Simulation summary

DFT-PBEsol run on GaBNP (P3m1, no. 156), -1.2% biaxial strain in the (0001) plane (remark: without LO-TO splitting) finished: top optical phonon = 896 cm⁻¹
rev-vdW-DF2 run on RbK2LuBr6 (R3) finished: volume = 38.6 Å³ per atom